DFT results

KLaAu4O8 (I-4, No. 82), +1% (001) biaxial strain | SevenNet-0 (machine-learned potential) | energy relative to the unstrained cell: 1.098 meV/atom | mean in-plane stress, positive in tension: 1.149 GPa
HfZrSi2O8 (I-4m2), -0.8% biaxial strain in the (001) plane | PBE | energy relative to the unstrained cell: 1.570 meV/atom | mean in-plane stress, positive in tension: -2.935 GPa